Relaxed structures from a DFT study of F at the coincidence interface of Cu(111) with Ti-terminated TiN(111)

They can include metastable forms and reference structures, such as a clean host or a free molecule. Learned potentials proposed many of the starting structures, and made any amorphous part.

A periodic cell (Cu83FN27Ti36), relaxed in r2SCAN with the first 30 atoms held:
147
Lattice="7.5849 4.3791 0 -7.5849 4.3791 0 0 0 24.2582" pbc="T T T"
N 0.834 1.48 19.421
N -1.695 2.94 19.379
N 3.362 2.94 19.379
N -4.223 4.399 19.422
N 0.834 4.399 19.422
N 5.89 4.399 19.422
N -1.695 5.859 19.421
N 3.362 5.859 19.421
N 0.834 7.319 19.379
Ti -2.522 1.507 20.564
Ti 2.535 1.507 20.564
Ti -0.041 2.94 20.564
Ti 5.016 2.94 20.564
Ti -2.522 4.372 20.564
Ti 2.535 4.372 20.564
Ti 0.006 5.886 20.564
Ti 2.488 7.319 20.564
Ti 0.006 8.751 20.564
Cu -0.501 0.865 22.843
Cu -4.088 2.943 22.843
Cu -1.695 2.94 22.771
Cu 0.969 2.943 22.843
Cu 3.362 2.94 22.771
Cu -5.552 5.01 22.843
Cu -0.495 5.01 22.843
Cu 4.561 5.01 22.843
Cu -3.029 5.244 22.843
Cu 2.027 5.244 22.843
Cu -1.56 7.322 22.843
Cu 0.834 7.319 22.771
Cu -2.934 2.187 0.652
Cu -0.419 2.239 0.652
Cu 2.123 2.187 0.651
Cu -6.778 4.391 0.653
Cu -4.219 4.399 0.656
Cu -1.721 4.391 0.653
Cu 0.836 4.398 0.656
Cu 3.335 4.391 0.652
Cu 5.893 4.399 0.656
Cu -2.947 6.618 0.651
Cu -0.405 6.567 0.652
Cu 2.109 6.618 0.652
Cu -1.684 1.48 2.716
Cu 0.839 1.478 2.709
Cu -5.483 3.673 2.715
Cu -2.957 3.663 2.717
Cu -0.428 3.673 2.717
Cu 2.099 3.663 2.714
Cu 4.629 3.674 2.714
Cu -4.211 5.858 2.713
Cu -1.689 5.857 2.709
Cu 0.843 5.857 2.715
Cu 3.367 5.857 2.709
Cu -0.429 8.044 2.716
Cu -0.421 0.749 4.777
Cu -4.216 2.937 4.777
Cu -1.687 2.939 4.779
Cu 0.839 2.938 4.775
Cu 3.37 2.939 4.771
Cu -5.477 5.13 4.771
Cu -2.949 5.126 4.774
Cu -0.423 5.129 4.776
Cu 2.105 5.125 4.772
Cu 4.634 5.13 4.774
Cu -1.69 7.318 4.772
Cu 0.841 7.318 4.771
Cu -2.949 2.215 6.84
Cu -0.423 2.205 6.84
Cu 2.107 2.215 6.832
Cu -6.73 4.401 6.83
Cu -4.21 4.399 6.839
Cu -1.677 4.397 6.84
Cu 0.845 4.397 6.839
Cu 3.38 4.398 6.831
Cu 5.901 4.399 6.839
Cu -2.95 6.584 6.832
Cu -0.424 6.595 6.83
Cu 2.107 6.58 6.83
Cu -1.716 1.493 8.91
Cu 0.843 1.486 8.89
Cu -5.469 3.638 8.887
Cu -0.412 3.632 8.91
Cu 4.649 3.633 8.895
Cu -2.916 3.692 8.91
Cu 2.136 3.695 8.896
Cu -4.244 5.867 8.894
Cu -1.682 5.852 8.891
Cu 0.819 5.87 8.887
Cu 3.384 5.86 8.891
Cu -0.394 8.068 8.887
Cu -0.461 0.843 10.92
Cu -4.105 2.938 10.922
Cu -0.466 5.038 10.92
Cu 1.005 2.932 10.96
Cu -5.531 5.019 10.959
Cu 4.555 4.994 10.954
Cu 2.052 5.24 10.961
Cu -3.011 5.274 10.954
Cu -1.554 7.321 10.965
Cu 3.374 2.939 11.062
Cu 0.848 7.319 11.066
F -1.691 2.936 12.096
Ti -2.535 1.478 13.279
Ti 2.534 1.501 13.256
Ti -0.008 2.936 13.279
Ti 5.023 2.935 13.256
Ti -2.535 4.394 13.276
Ti 2.535 4.372 13.257
Ti 0.012 5.892 13.262
Ti 2.482 7.313 13.262
Ti 0.015 8.74 13.262
N -0.846 1.47 14.419
N -3.387 2.936 14.42
N 1.684 2.937 14.428
N -5.9 4.407 14.422
N -0.847 4.404 14.419
N 4.203 4.391 14.427
N 1.684 5.845 14.422
N -3.382 5.862 14.427
N -0.864 7.317 14.423
Ti 0.834 1.475 15.643
Ti 3.364 2.938 15.642
Ti -4.224 4.395 15.642
Ti 0.834 4.401 15.642
Ti 5.895 4.397 15.642
Ti -1.69 5.858 15.643
Ti 3.361 5.859 15.644
Ti 0.836 7.317 15.644
Ti -1.693 2.938 15.653
N -0.008 0.018 16.916
N -2.537 1.478 16.915
N 2.52 1.479 16.914
N -5.065 2.938 16.916
N -0.008 2.938 16.915
N 5.048 2.938 16.915
N -2.537 4.398 16.914
N 2.52 4.398 16.915
N -0.008 5.858 16.916
Ti -0.85 1.475 18.187
Ti -3.385 2.939 18.186
Ti 1.671 2.939 18.185
Ti -5.906 4.402 18.184
Ti -0.85 4.402 18.186
Ti 4.207 4.402 18.185
Ti -3.378 5.854 18.186
Ti 1.678 5.854 18.185
Ti -0.856 7.318 18.184

A periodic cell (Cu83FN27Ti36), relaxed in r2SCAN with the first 30 atoms held:
147
Lattice="7.5849 4.3791 0 -7.5849 4.3791 0 0 0 24.2582" pbc="T T T"
N 0.834 1.48 19.421
N -1.695 2.94 19.379
N 3.362 2.94 19.379
N -4.223 4.399 19.422
N 0.834 4.399 19.422
N 5.89 4.399 19.422
N -1.695 5.859 19.421
N 3.362 5.859 19.421
N 0.834 7.319 19.379
Ti -2.522 1.507 20.564
Ti 2.535 1.507 20.564
Ti -0.041 2.94 20.564
Ti 5.016 2.94 20.564
Ti -2.522 4.372 20.564
Ti 2.535 4.372 20.564
Ti 0.006 5.886 20.564
Ti 2.488 7.319 20.564
Ti 0.006 8.751 20.564
Cu -0.501 0.865 22.843
Cu -4.088 2.943 22.843
Cu -1.695 2.94 22.771
Cu 0.969 2.943 22.843
Cu 3.362 2.94 22.771
Cu -5.552 5.01 22.843
Cu -0.495 5.01 22.843
Cu 4.561 5.01 22.843
Cu -3.029 5.244 22.843
Cu 2.027 5.244 22.843
Cu -1.56 7.322 22.843
Cu 0.834 7.319 22.771
Cu -2.928 2.19 0.651
Cu -0.414 2.243 0.654
Cu 2.128 2.192 0.653
Cu -6.773 4.396 0.652
Cu -4.214 4.403 0.657
Cu -1.716 4.394 0.654
Cu 0.842 4.403 0.658
Cu 3.34 4.395 0.654
Cu 5.898 4.402 0.657
Cu -2.942 6.622 0.651
Cu -0.4 6.571 0.653
Cu 2.114 6.623 0.651
Cu -1.675 1.485 2.718
Cu 0.849 1.487 2.714
Cu -5.475 3.682 2.715
Cu -2.947 3.668 2.717
Cu -0.416 3.679 2.72
Cu 2.108 3.67 2.72
Cu 4.638 3.678 2.716
Cu -4.202 5.865 2.717
Cu -1.678 5.863 2.709
Cu 0.854 5.866 2.717
Cu 3.375 5.864 2.709
Cu -0.419 8.052 2.716
Cu -0.407 0.761 4.78
Cu -4.205 2.947 4.773
Cu -1.67 2.947 4.778
Cu 0.855 2.948 4.788
Cu 3.383 2.946 4.778
Cu -5.463 5.141 4.78
Cu -2.934 5.134 4.771
Cu -0.406 5.14 4.779
Cu 2.118 5.136 4.776
Cu 4.646 5.137 4.773
Cu -1.672 7.327 4.772
Cu 0.855 7.331 4.773
Cu -2.93 2.223 6.828
Cu -6.713 4.415 6.839
Cu -4.187 4.407 6.839
Cu -1.656 4.41 6.834
Cu 3.388 4.408 6.833
Cu 5.922 4.415 6.835
Cu -2.928 6.591 6.824
Cu -0.398 6.61 6.838
Cu 2.121 6.593 6.829
Cu -0.396 2.218 6.853
Cu 2.126 2.227 6.853
Cu 0.863 4.409 6.856
Cu -1.668 1.508 8.901
Cu 0.883 1.5 8.933
Cu -5.441 3.632 8.883
Cu -2.892 3.699 8.898
Cu -0.379 3.652 8.92
Cu 2.132 3.7 8.944
Cu 4.674 3.664 8.861
Cu -4.213 5.873 8.891
Cu -1.655 5.876 8.884
Cu 0.842 5.868 8.91
Cu 3.409 5.872 8.877
Cu -0.374 8.085 8.901
Cu 3.515 2.954 10.929
Cu -5.457 4.947 10.928
Cu 2.132 5.363 10.944
Cu -0.436 0.861 10.961
Cu -4.011 2.955 10.984
Cu -0.446 5.055 10.95
Cu 4.625 5.051 10.951
Cu -2.954 5.239 10.965
Cu -1.545 7.336 10.978
Cu -1.633 2.952 11.051
Cu 0.833 7.34 11.068
F 1.556 2.942 11.996
Ti -0.028 2.935 13.23
Ti -2.517 1.508 13.259
Ti 2.518 1.514 13.257
Ti 5.009 2.934 13.273
Ti -2.515 4.366 13.261
Ti 2.52 4.361 13.255
Ti -0.004 5.888 13.268
Ti 2.487 7.314 13.257
Ti -0.004 8.748 13.27
N -0.844 1.476 14.419
N -3.392 2.937 14.414
N -5.905 4.407 14.416
N -0.843 4.399 14.417
N 4.203 4.407 14.413
N -3.383 5.847 14.416
N 1.679 5.847 14.418
N -0.869 7.317 14.42
N 1.667 2.938 14.479
Ti 0.827 1.469 15.649
Ti -1.695 2.939 15.643
Ti -4.223 4.397 15.636
Ti 0.827 4.408 15.648
Ti 5.887 4.397 15.638
Ti -1.697 5.859 15.639
Ti 3.361 5.858 15.637
Ti 0.832 7.318 15.645
Ti 3.375 2.939 15.66
N -0.011 0.019 16.914
N -2.538 1.481 16.91
N 2.519 1.477 16.912
N -5.066 2.939 16.911
N -0.012 2.939 16.913
N 5.048 2.939 16.915
N -2.539 4.396 16.911
N 2.519 4.4 16.912
N -0.011 5.858 16.913
Ti -0.851 1.475 18.187
Ti -3.386 2.939 18.187
Ti 1.671 2.939 18.184
Ti -5.906 4.402 18.186
Ti -0.851 4.402 18.186
Ti 4.206 4.404 18.187
Ti -3.379 5.853 18.187
Ti 1.679 5.854 18.186
Ti -0.858 7.318 18.182

A periodic cell (Cu84FN27Ti36), relaxed in r2SCAN with the first 30 atoms held:
148
Lattice="7.5849 4.3791 0 -7.5849 4.3791 0 0 0 24.2582" pbc="T T T"
N 0.834 1.48 19.421
N -1.695 2.94 19.379
N 3.362 2.94 19.379
N -4.223 4.399 19.422
N 0.834 4.399 19.422
N 5.89 4.399 19.422
N -1.695 5.859 19.421
N 3.362 5.859 19.421
N 0.834 7.319 19.379
Ti -2.522 1.507 20.564
Ti 2.535 1.507 20.564
Ti -0.041 2.94 20.564
Ti 5.016 2.94 20.564
Ti -2.522 4.372 20.564
Ti 2.535 4.372 20.564
Ti 0.006 5.886 20.564
Ti 2.488 7.319 20.564
Ti 0.006 8.751 20.564
Cu -0.501 0.865 22.843
Cu -4.088 2.943 22.843
Cu -1.695 2.94 22.771
Cu 0.969 2.943 22.843
Cu 3.362 2.94 22.771
Cu -5.552 5.01 22.843
Cu -0.495 5.01 22.843
Cu 4.561 5.01 22.843
Cu -3.029 5.244 22.843
Cu 2.027 5.244 22.843
Cu -1.56 7.322 22.843
Cu 0.834 7.319 22.771
Cu -2.933 2.187 0.643
Cu -0.418 2.24 0.644
Cu 2.124 2.186 0.642
Cu -6.779 4.391 0.645
Cu -4.219 4.4 0.649
Cu -1.723 4.391 0.643
Cu 0.837 4.4 0.644
Cu 3.335 4.392 0.645
Cu 5.894 4.399 0.646
Cu -2.947 6.62 0.644
Cu -0.405 6.566 0.644
Cu 2.11 6.62 0.642
Cu -1.683 1.479 2.699
Cu 0.84 1.477 2.693
Cu -5.484 3.674 2.701
Cu -2.957 3.664 2.701
Cu -0.427 3.675 2.695
Cu 2.098 3.665 2.696
Cu 4.63 3.675 2.7
Cu -4.213 5.859 2.7
Cu -1.691 5.858 2.693
Cu 0.845 5.858 2.695
Cu 3.368 5.86 2.693
Cu -0.431 8.043 2.7
Cu -1.682 2.942 4.745
Cu 0.84 2.939 4.747
Cu 3.366 2.944 4.745
Cu -0.423 5.131 4.745
Cu 2.107 5.129 4.746
Cu 0.841 7.315 4.745
Cu -0.421 0.747 4.754
Cu -4.215 2.942 4.757
Cu -5.476 5.128 4.755
Cu -2.953 5.128 4.756
Cu 4.636 5.132 4.754
Cu -1.69 7.318 4.755
Cu -2.931 2.229 6.795
Cu -0.419 2.206 6.801
Cu 2.104 2.215 6.801
Cu -6.733 4.377 6.795
Cu -4.211 4.4 6.835
Cu -1.677 4.402 6.8
Cu 0.845 4.4 6.802
Cu 3.376 4.403 6.801
Cu 5.902 4.399 6.821
Cu -2.972 6.596 6.796
Cu -0.423 6.591 6.802
Cu 2.108 6.583 6.801
Cu 0.842 1.411 8.801
Cu -1.74 5.897 8.8
Cu 3.436 5.89 8.802
Cu -1.689 1.492 8.879
Cu -5.461 3.618 8.892
Cu -0.404 3.641 8.863
Cu -2.908 3.706 8.893
Cu 2.127 3.695 8.863
Cu 4.632 3.657 8.88
Cu -4.262 5.874 8.891
Cu 0.818 5.86 8.863
Cu -0.404 8.048 8.881
Cu 0.946 2.724 10.776
Cu -0.653 5.15 10.771
Cu 2.252 5.323 10.779
Cu -0.487 0.815 10.96
Cu -1.655 2.944 11.048
Cu -4.048 2.969 10.982
Cu 3.356 2.962 11.05
Cu -5.529 4.976 10.977
Cu 4.624 5.033 10.958
Cu -3.048 5.258 10.978
Cu -1.588 7.35 10.964
Cu 0.838 7.292 11.049
F 0.837 4.399 12.27
Ti -2.518 1.509 13.269
Ti 2.545 1.493 13.27
Ti -5.087 2.948 13.271
Ti -0.06 2.864 13.284
Ti 5.016 2.935 13.27
Ti -2.533 4.367 13.27
Ti 2.611 4.386 13.285
Ti -0.042 5.94 13.282
Ti 0.012 8.744 13.268
N -0.856 1.447 14.45
N -3.386 2.933 14.433
N 1.675 2.943 14.414
N -5.906 4.406 14.431
N -0.844 4.398 14.413
N 4.236 4.407 14.45
N -3.371 5.851 14.432
N 1.675 5.851 14.415
N -0.873 7.336 14.451
Ti -4.221 4.398 15.641
Ti 0.836 4.398 15.635
Ti 5.892 4.398 15.645
Ti 0.841 1.476 15.655
Ti -1.695 2.939 15.661
Ti 3.364 2.936 15.66
Ti -1.697 5.854 15.655
Ti 3.364 5.863 15.656
Ti 0.837 7.319 15.66
N -0.006 0.02 16.925
N -2.538 1.481 16.925
N 2.521 1.479 16.919
N -5.065 2.939 16.92
N -0.008 2.939 16.917
N 5.048 2.936 16.924
N -2.537 4.397 16.92
N 2.519 4.398 16.917
N -0.008 5.857 16.917
Ti -0.85 1.475 18.189
Ti -3.386 2.94 18.186
Ti 1.671 2.941 18.187
Ti -5.905 4.403 18.186
Ti -0.847 4.402 18.187
Ti 4.207 4.403 18.189
Ti -3.379 5.853 18.186
Ti 1.677 5.852 18.187
Ti -0.857 7.318 18.19

A periodic cell (Cu84FN27Ti36), relaxed in r2SCAN with the first 30 atoms held:
148
Lattice="7.5849 4.3791 0 -7.5849 4.3791 0 0 0 24.2582" pbc="T T T"
N 0.834 1.48 19.421
N -1.695 2.94 19.379
N 3.362 2.94 19.379
N -4.223 4.399 19.422
N 0.834 4.399 19.422
N 5.89 4.399 19.422
N -1.695 5.859 19.421
N 3.362 5.859 19.421
N 0.834 7.319 19.379
Ti -2.522 1.507 20.564
Ti 2.535 1.507 20.564
Ti -0.041 2.94 20.564
Ti 5.016 2.94 20.564
Ti -2.522 4.372 20.564
Ti 2.535 4.372 20.564
Ti 0.006 5.886 20.564
Ti 2.488 7.319 20.564
Ti 0.006 8.751 20.564
Cu -0.501 0.865 22.843
Cu -4.088 2.943 22.843
Cu -1.695 2.94 22.771
Cu 0.969 2.943 22.843
Cu 3.362 2.94 22.771
Cu -5.552 5.01 22.843
Cu -0.495 5.01 22.843
Cu 4.561 5.01 22.843
Cu -3.029 5.244 22.843
Cu 2.027 5.244 22.843
Cu -1.56 7.322 22.843
Cu 0.834 7.319 22.771
Cu -2.934 2.186 0.642
Cu -0.419 2.24 0.642
Cu 2.124 2.186 0.642
Cu -6.779 4.391 0.643
Cu -4.22 4.399 0.648
Cu -1.722 4.391 0.644
Cu 0.837 4.399 0.647
Cu 3.334 4.391 0.643
Cu 5.893 4.399 0.647
Cu -2.947 6.619 0.644
Cu -0.405 6.565 0.643
Cu 2.11 6.619 0.643
Cu -1.685 1.479 2.698
Cu 0.838 1.478 2.69
Cu -5.485 3.673 2.699
Cu -2.959 3.663 2.699
Cu -0.429 3.673 2.698
Cu 2.099 3.663 2.699
Cu 4.628 3.674 2.699
Cu -4.213 5.859 2.697
Cu -1.69 5.857 2.695
Cu 0.844 5.858 2.698
Cu 3.366 5.857 2.692
Cu -0.43 8.042 2.698
Cu -0.423 0.748 4.747
Cu -1.689 2.94 4.75
Cu 0.839 2.937 4.747
Cu -5.48 5.13 4.746
Cu -0.422 5.127 4.75
Cu 0.839 7.316 4.75
Cu -4.221 2.938 4.752
Cu 3.37 2.939 4.75
Cu -2.954 5.127 4.75
Cu 2.106 5.125 4.752
Cu 4.635 5.132 4.751
Cu -1.687 7.319 4.751
Cu -2.96 2.223 6.804
Cu -0.421 2.203 6.799
Cu 2.102 2.211 6.799
Cu -6.737 4.401 6.799
Cu -4.219 4.401 6.809
Cu -1.69 4.4 6.802
Cu 0.843 4.392 6.808
Cu 3.39 4.401 6.804
Cu 5.905 4.401 6.808
Cu -2.946 6.592 6.801
Cu -0.42 6.583 6.801
Cu 2.1 6.571 6.805
Cu -1.738 1.514 8.832
Cu -5.481 3.605 8.833
Cu -0.449 3.649 8.835
Cu 2.165 3.697 8.833
Cu -4.213 5.892 8.835
Cu -0.391 8.03 8.835
Cu 0.845 1.479 8.89
Cu -2.95 3.703 8.886
Cu 4.668 3.652 8.886
Cu 0.816 5.839 8.885
Cu -1.684 5.858 8.863
Cu 3.372 5.859 8.876
Cu -0.649 0.71 10.78
Cu 0.926 3.158 10.785
Cu -5.324 4.949 10.783
Cu -4.056 2.905 10.984
Cu -1.663 2.92 11.037
Cu 3.345 2.929 11.038
Cu 4.53 5.009 10.979
Cu -0.509 5.052 10.96
Cu -2.964 5.246 10.962
Cu 2.063 5.282 10.981
Cu -1.572 7.277 10.965
Cu 0.85 7.346 11.037
F 0.838 1.476 12.283
Ti -2.534 1.506 13.272
Ti 5.015 2.935 13.266
Ti -0.062 3.007 13.284
Ti -2.517 4.365 13.265
Ti 2.546 4.38 13.272
Ti -4.974 5.868 13.287
Ti 0.011 5.887 13.265
Ti 2.497 7.302 13.273
Ti -0.04 8.692 13.285
N -0.844 1.476 14.415
N -3.386 2.941 14.433
N 1.674 2.932 14.417
N -5.909 4.403 14.416
N -0.856 4.427 14.449
N 4.215 4.402 14.432
N -3.348 5.846 14.45
N 1.679 5.847 14.432
N -0.873 7.295 14.45
Ti 0.836 1.478 15.637
Ti -1.692 5.857 15.644
Ti 3.364 5.857 15.642
Ti -1.695 2.937 15.661
Ti 3.366 2.941 15.661
Ti -4.221 4.392 15.655
Ti 0.841 4.401 15.655
Ti 5.887 4.401 15.655
Ti 0.838 7.315 15.661
N -0.008 0.019 16.917
N -2.536 1.479 16.92
N 2.52 1.478 16.917
N -5.065 2.938 16.92
N -0.008 2.938 16.917
N 5.048 2.941 16.924
N -2.538 4.396 16.924
N 2.521 4.398 16.92
N -0.005 5.857 16.924
Ti -0.847 1.475 18.188
Ti -3.386 2.937 18.186
Ti 1.671 2.937 18.187
Ti -5.907 4.405 18.187
Ti -0.85 4.403 18.189
Ti 4.206 4.404 18.187
Ti -3.378 5.854 18.189
Ti 1.68 5.854 18.187
Ti -0.857 7.317 18.189

A periodic cell (Cu84FN27Ti36), relaxed in r2SCAN with the first 30 atoms held:
148
Lattice="7.5849 4.3791 0 -7.5849 4.3791 0 0 0 24.2582" pbc="T T T"
N 0.834 1.48 19.421
N -1.695 2.94 19.379
N 3.362 2.94 19.379
N -4.223 4.399 19.422
N 0.834 4.399 19.422
N 5.89 4.399 19.422
N -1.695 5.859 19.421
N 3.362 5.859 19.421
N 0.834 7.319 19.379
Ti -2.522 1.507 20.564
Ti 2.535 1.507 20.564
Ti -0.041 2.94 20.564
Ti 5.016 2.94 20.564
Ti -2.522 4.372 20.564
Ti 2.535 4.372 20.564
Ti 0.006 5.886 20.564
Ti 2.488 7.319 20.564
Ti 0.006 8.751 20.564
Cu -0.501 0.865 22.843
Cu -4.088 2.943 22.843
Cu -1.695 2.94 22.771
Cu 0.969 2.943 22.843
Cu 3.362 2.94 22.771
Cu -5.552 5.01 22.843
Cu -0.495 5.01 22.843
Cu 4.561 5.01 22.843
Cu -3.029 5.244 22.843
Cu 2.027 5.244 22.843
Cu -1.56 7.322 22.843
Cu 0.834 7.319 22.771
Cu -2.896 2.197 0.635
Cu -0.383 2.248 0.639
Cu 2.158 2.196 0.637
Cu -6.746 4.401 0.641
Cu -4.185 4.41 0.644
Cu -1.688 4.401 0.637
Cu 0.871 4.408 0.64
Cu 3.368 4.401 0.643
Cu 5.926 4.408 0.644
Cu -2.913 6.629 0.638
Cu -0.369 6.576 0.635
Cu 2.146 6.63 0.637
Cu -1.619 1.495 2.693
Cu 0.904 1.493 2.686
Cu -5.418 3.695 2.692
Cu -2.888 3.684 2.685
Cu -0.362 3.691 2.684
Cu 2.164 3.681 2.69
Cu 4.691 3.693 2.695
Cu -4.149 5.88 2.694
Cu -1.625 5.877 2.679
Cu 0.912 5.877 2.683
Cu 3.436 5.879 2.682
Cu -0.365 8.06 2.69
Cu -0.328 0.766 4.744
Cu -4.106 2.975 4.728
Cu -1.587 2.965 4.731
Cu 0.935 2.961 4.73
Cu 3.459 2.972 4.749
Cu -2.856 5.159 4.735
Cu -0.326 5.156 4.725
Cu 2.207 5.157 4.73
Cu -1.597 7.341 4.736
Cu 0.94 7.346 4.732
Cu -5.384 5.158 4.752
Cu 4.728 5.154 4.751
Cu 2.275 6.643 6.745
Cu -0.292 2.228 6.774
Cu -2.807 2.254 6.789
Cu 2.219 2.26 6.802
Cu -6.611 4.422 6.811
Cu -4.081 4.446 6.804
Cu -1.556 4.435 6.775
Cu 0.973 4.429 6.764
Cu 3.495 4.444 6.82
Cu 6.024 4.41 6.801
Cu -2.839 6.625 6.787
Cu -0.298 6.625 6.769
Cu 1.09 5.959 8.701
Cu -1.53 1.471 8.805
Cu -0.266 3.659 8.799
Cu -4.117 5.936 8.846
Cu -1.562 5.917 8.809
Cu 0.995 1.515 8.854
Cu -5.296 3.698 8.87
Cu -2.783 3.748 8.859
Cu 4.779 3.674 8.873
Cu 2.257 3.755 8.893
Cu 3.577 5.929 8.866
Cu -0.246 8.074 8.888
Cu -0.045 5.273 10.538
Cu -1.57 2.821 10.809
Cu -0.249 0.883 10.949
Cu 4.804 5.045 10.929
Cu -5.357 5.067 10.919
Cu -2.907 5.341 10.882
Cu -3.92 3.032 11.014
Cu 1.148 2.954 10.955
Cu 2.334 5.331 10.956
Cu -1.414 7.361 10.99
Cu 3.518 3.024 11.06
Cu 1.017 7.393 11.063
F -0.879 4.414 12.161
Ti -2.545 1.508 13.266
Ti 2.515 1.509 13.254
Ti -0.04 2.922 13.302
Ti 5.016 2.933 13.276
Ti -2.564 4.369 13.307
Ti 2.513 4.365 13.27
Ti -0.013 5.884 13.269
Ti 2.49 7.307 13.279
Ti -0.017 8.736 13.269
N -0.863 1.462 14.429
N -3.404 2.931 14.448
N 1.655 2.932 14.439
N -5.918 4.402 14.416
N 4.196 4.404 14.414
N -3.393 5.848 14.431
N 1.664 5.844 14.427
N -0.871 7.308 14.438
N -0.864 4.396 14.528
Ti 0.824 1.47 15.65
Ti 3.352 2.934 15.649
Ti 5.879 4.396 15.644
Ti 3.351 5.852 15.647
Ti -1.714 2.917 15.678
Ti -4.239 4.397 15.652
Ti 0.837 4.396 15.667
Ti -1.711 5.867 15.668
Ti 0.825 7.314 15.653
N -0.016 0.016 16.918
N -2.546 1.473 16.923
N 2.512 1.477 16.918
N -5.074 2.936 16.92
N -0.015 2.933 16.923
N 5.039 2.938 16.922
N -2.548 4.396 16.924
N 2.513 4.395 16.922
N -0.014 5.859 16.923
Ti -0.852 1.472 18.194
Ti -3.391 2.938 18.192
Ti 1.669 2.936 18.191
Ti -5.91 4.401 18.191
Ti -0.853 4.402 18.19
Ti 4.204 4.402 18.185
Ti -3.383 5.853 18.193
Ti 1.675 5.855 18.193
Ti -0.859 7.318 18.191

A periodic cell (Cu84FN27Ti36), relaxed in r2SCAN with the first 30 atoms held:
148
Lattice="7.5849 4.3791 0 -7.5849 4.3791 0 0 0 24.2582" pbc="T T T"
N 0.834 1.48 19.421
N -1.695 2.94 19.379
N 3.362 2.94 19.379
N -4.223 4.399 19.422
N 0.834 4.399 19.422
N 5.89 4.399 19.422
N -1.695 5.859 19.421
N 3.362 5.859 19.421
N 0.834 7.319 19.379
Ti -2.522 1.507 20.564
Ti 2.535 1.507 20.564
Ti -0.041 2.94 20.564
Ti 5.016 2.94 20.564
Ti -2.522 4.372 20.564
Ti 2.535 4.372 20.564
Ti 0.006 5.886 20.564
Ti 2.488 7.319 20.564
Ti 0.006 8.751 20.564
Cu -0.501 0.865 22.843
Cu -4.088 2.943 22.843
Cu -1.695 2.94 22.771
Cu 0.969 2.943 22.843
Cu 3.362 2.94 22.771
Cu -5.552 5.01 22.843
Cu -0.495 5.01 22.843
Cu 4.561 5.01 22.843
Cu -3.029 5.244 22.843
Cu 2.027 5.244 22.843
Cu -1.56 7.322 22.843
Cu 0.834 7.319 22.771
Cu -2.921 2.19 0.635
Cu -0.407 2.242 0.636
Cu 2.137 2.187 0.635
Cu -6.769 4.393 0.632
Cu -4.206 4.402 0.639
Cu -1.71 4.393 0.637
Cu 0.848 4.399 0.64
Cu 3.343 4.393 0.638
Cu 5.903 4.403 0.641
Cu -2.934 6.624 0.635
Cu -0.392 6.567 0.629
Cu 2.122 6.623 0.631
Cu -1.667 1.487 2.688
Cu 0.861 1.48 2.674
Cu -5.461 3.68 2.675
Cu -2.931 3.671 2.688
Cu -0.407 3.673 2.689
Cu 2.12 3.662 2.689
Cu 4.646 3.682 2.689
Cu -4.185 5.865 2.687
Cu -1.664 5.864 2.674
Cu 0.866 5.861 2.675
Cu 3.386 5.864 2.674
Cu -0.41 8.048 2.676
Cu -0.398 0.756 4.72
Cu 0.87 2.927 4.736
Cu 3.401 2.947 4.748
Cu -4.18 2.951 4.721
Cu -5.439 5.137 4.719
Cu -2.9 5.143 4.732
Cu -0.387 5.131 4.722
Cu 2.134 5.127 4.72
Cu 4.651 5.147 4.735
Cu -1.659 7.332 4.722
Cu 0.873 7.326 4.705
Cu -1.655 2.947 4.751
Cu -6.695 4.411 6.739
Cu -0.381 6.601 6.742
Cu 2.15 6.593 6.739
Cu -2.921 2.24 6.805
Cu -0.388 2.195 6.804
Cu 2.154 2.202 6.796
Cu -4.132 4.428 6.754
Cu -1.618 4.411 6.805
Cu 0.884 4.366 6.761
Cu 3.398 4.414 6.797
Cu 5.909 4.429 6.761
Cu -2.892 6.608 6.793
Cu -5.34 3.708 8.709
Cu 0.879 5.786 8.72
Cu -0.43 8.118 8.722
Cu 4.66 3.677 8.85
Cu -1.687 1.513 8.874
Cu 0.901 1.468 8.855
Cu -0.359 3.614 8.874
Cu -2.849 3.718 8.88
Cu 2.174 3.657 8.857
Cu -4.142 5.896 8.85
Cu -1.606 5.884 8.852
Cu 3.405 5.888 8.853
Cu 0.919 7.337 10.442
Cu -0.405 0.878 10.927
Cu -4.04 2.956 10.948
Cu -0.406 5.029 10.916
Cu 4.63 5.049 10.943
Cu -5.411 5.063 10.868
Cu 2.127 5.198 10.875
Cu -1.556 7.365 10.879
Cu 1.016 2.933 10.971
Cu -2.905 5.266 10.952
Cu -1.635 2.952 11.064
Cu 3.424 2.952 11.053
F 0.833 7.316 12.397
Ti -0.053 0.079 13.315
Ti -2.526 1.503 13.268
Ti 2.532 1.509 13.261
Ti -4.993 2.933 13.313
Ti -0.034 2.935 13.271
Ti 5.016 2.933 13.262
Ti -2.531 4.367 13.269
Ti 2.534 4.364 13.262
Ti -0.053 5.792 13.316
N 1.664 2.937 14.432
N -5.907 4.403 14.428
N 4.208 4.405 14.427
N -3.378 5.846 14.427
N 1.676 5.849 14.429
N -0.862 7.315 14.434
N -0.867 1.499 14.469
N -3.359 2.935 14.472
N -0.868 4.374 14.467
Ti 3.361 2.937 15.639
Ti 0.839 1.482 15.662
Ti -1.696 2.938 15.659
Ti -4.224 4.406 15.661
Ti 0.84 4.392 15.663
Ti 5.88 4.393 15.662
Ti 3.36 5.847 15.662
Ti -1.705 5.86 15.663
Ti 0.833 7.317 15.656
N -0.011 0.019 16.922
N -2.54 1.475 16.93
N 2.52 1.48 16.922
N -5.066 2.938 16.922
N -0.007 2.938 16.931
N 5.044 2.938 16.923
N -2.541 4.401 16.931
N 2.519 4.395 16.922
N -0.011 5.857 16.922
Ti -0.85 1.475 18.193
Ti -3.387 2.938 18.191
Ti 1.673 2.939 18.188
Ti -5.908 4.4 18.19
Ti -0.85 4.403 18.192
Ti 4.205 4.4 18.188
Ti -3.38 5.857 18.189
Ti 1.677 5.856 18.191
Ti -0.855 7.318 18.19
